DFT results

1. Sc2Sb (P4/nmm): r²SCAN+rVV10 ρ 5.09 g cm⁻³, signed distance to the hull of all other phases (positive above) -31 meV atom⁻¹, cohesive energy per atom 4.66 eV atom⁻¹, density of states at the Fermi level 0.62 per eV per atom
2. SrAl2Se4 (Cccm): r²SCAN+rVV10 ρ 4.09 g cm⁻³, signed distance to the hull of all other phases (positive above) 6 meV atom⁻¹, cohesive energy per atom 4.35 eV atom⁻¹
3. IrB2 (C2/m): r²SCAN+rVV10 ρ 12.75 g cm⁻³, cohesive energy per atom 6.75 eV atom⁻¹, density of states at the Fermi level 0.37 per eV per atom
4. B2 LaMg: GGA-PBE ρ 4.34 g cm⁻³, signed distance to the hull of all other phases (positive above) -22 meV atom⁻¹, cohesive energy per atom 2.98 eV atom⁻¹, density of states at the Fermi level 1.11 per eV per atom
5. ZrNb4Sn2Si (I4/mcm): GGA-PBEsol ρ 8.32 g cm⁻³, density of states at the Fermi level 0.43 per eV per atom
6. TlBF4 (I41/amd): r²SCAN ρ 5.35 g cm⁻³, signed distance to the hull of all other phases (positive above) -138 meV atom⁻¹, cohesive energy per atom 4.75 eV atom⁻¹
7. LaRhSi (P2_13): GGA-PBEsol ρ 7.05 g cm⁻³, density of states at the Fermi level 0.33 per eV per atom
8. Ca3Ag2Si4 (P-62m): r²SCAN ρ 3.81 g cm⁻³, signed distance to the hull of all other phases (positive above) 36 meV atom⁻¹, cohesive energy per atom 3.87 eV atom⁻¹, density of states at the Fermi level 0.39 per eV per atom
9. RbAgCl2 (R-3m): r²SCAN+rVV10 ρ 2.74 g cm⁻³, cohesive energy per atom 2.99 eV atom⁻¹
10. YNi2P2 (P4/nmm): GGA-PBEsol ρ 6.42 g cm⁻³, density of states at the Fermi level 0.32 per eV per atom
11. reedmergnerite (NaSi3BO8): r²SCAN ρ 2.78 g cm⁻³, signed distance to the hull of all other phases (positive above) 0 meV atom⁻¹, cohesive energy per atom 6.25 eV atom⁻¹ [experimental value: density = 2.78 g/cm³ (reedmergnerite, measured specific gravity)]
12. LaIrInSn2 (P4/nmm): r²SCAN ρ 9.03 g cm⁻³, signed distance to the hull of all other phases (positive above) 51 meV atom⁻¹, cohesive energy per atom 4.61 eV atom⁻¹, density of states at the Fermi level 0.35 per eV per atom
13. InOCl (Pmmn): r²SCAN ρ 4.56 g cm⁻³, signed distance to the hull of all other phases (positive above) -11 meV atom⁻¹, cohesive energy per atom 3.82 eV atom⁻¹ [experimental value: density = 4.64 g/cm³]
14. DyPdAuSi2 (I-4m2): r²SCAN ρ 9.91 g cm⁻³, signed distance to the hull of all other phases (positive above) -16 meV atom⁻¹, density of states at the Fermi level 0.29 per eV per atom
15. LaTh3CN3 (Pm-3m): r²SCAN ρ 10.18 g cm⁻³, signed distance to the hull of all other phases (positive above) 20 meV atom⁻¹, cohesive energy per atom 6.85 eV atom⁻¹, density of states at the Fermi level 0.32 per eV per atom
16. Sn2P2S6 (Pc): r²SCAN+rVV10 ρ 3.50 g cm⁻³, signed distance to the hull of all other phases (positive above) -26 meV atom⁻¹, cohesive energy per atom 3.68 eV atom⁻¹ [experimental value: density = 3.54 g/cm³ (298 K)]
17. La2PdAg (Amm2): GGA-PBEsol ρ 7.86 g cm⁻³, density of states at the Fermi level 1.02 per eV per atom
18. FeOCl-type ZrNCl: r²SCAN+D4 ρ 3.90 g cm⁻³, signed distance to the hull of all other phases (positive above) 50 meV atom⁻¹
19. SrScSb (P4/nmm): r²SCAN+rVV10 ρ 4.72 g cm⁻³, cohesive energy per atom 3.94 eV atom⁻¹, density of states at the Fermi level 0.618 per eV per atom
20. Bi2MnO6 (P312): r²SCAN+U ρ 7.90 g cm⁻³, signed distance to the hull of all other phases (positive above) 42 meV atom⁻¹
21. ScOF (Fdd2): r²SCAN ρ 3.89 g cm⁻³, cohesive energy per atom 6.64 eV atom⁻¹
22. SrSi2B2O8 (Pnma): r²SCAN ρ 3.37 g cm⁻³, signed distance to the hull of all other phases (positive above) -14 meV atom⁻¹, cohesive energy per atom 6.56 eV atom⁻¹
23. Nd2NiAs2 (P-4m2): GGA-PBE ρ 7.12 g cm⁻³, signed distance to the hull of all other phases (positive above) 88 meV atom⁻¹, density of states at the Fermi level 0.19 per eV per atom
24. TlZnCl3 (Pnma): r²SCAN+rVV10 ρ 5.18 g cm⁻³, signed distance to the hull of all other phases (positive above) 19 meV atom⁻¹, cohesive energy per atom 2.94 eV atom⁻¹
25. MnRhAs (P-62m): r²SCAN ρ 8.58 g cm⁻³, signed distance to the hull of all other phases (positive above) -19 meV atom⁻¹, cohesive energy per atom 4.36 eV atom⁻¹, density of states at the Fermi level 0.54 per eV per atom
26. SmAlO3 (R-3c): r²SCAN ρ 7.21 g cm⁻³, signed distance to the hull of all other phases (positive above) -36 meV atom⁻¹ [experimental value: SmAlO3 (tetragonal): density = 7.153 g/cm³ (X-ray density, X-ray powder diffraction)]
27. PbThI6 (R-3): r²SCAN+rVV10 ρ 5.64 g cm⁻³, signed distance to the hull of all other phases (positive above) 39 meV atom⁻¹, cohesive energy per atom 3.38 eV atom⁻¹
28. BiPdTe (P2_13): r²SCAN ρ 9.68 g cm⁻³, signed distance to the hull of all other phases (positive above) -29 meV atom⁻¹, cohesive energy per atom 3.23 eV atom⁻¹, density of states at the Fermi level 0.46 per eV per atom [experimental value: density = 10 g/cm³ (michenerite)]
29. UIrGa (P-62m): r²SCAN ρ 14.62 g cm⁻³, signed distance to the hull of all other phases (positive above) -122 meV atom⁻¹, cohesive energy per atom 5.90 eV atom⁻¹, density of states at the Fermi level 0.53 per eV per atom
30. Hf2S (P63/mmc): r²SCAN ρ 11.11 g cm⁻³, cohesive energy per atom 6.40 eV atom⁻¹, density of states at the Fermi level 0.37 per eV per atom [experimental value: density = 11 g/cm³ (x-ray)]
31. YAlO3 (R-3c): r²SCAN+rVV10 ρ 5.43 g cm⁻³, signed distance to the hull of all other phases (positive above) 24 meV atom⁻¹, cohesive energy per atom 7.00 eV atom⁻¹ [experimental value: YAlO3 (perovskite, Pnma): density = 5.37 g/cm³ (single crystal)]
32. CsTa2CP2 (P4/mmm): GGA-PBE ρ 6.84 g cm⁻³, signed distance to the hull of all other phases (positive above) 335 meV atom⁻¹, cohesive energy per atom 5.63 eV atom⁻¹, density of states at the Fermi level 0.84 per eV per atom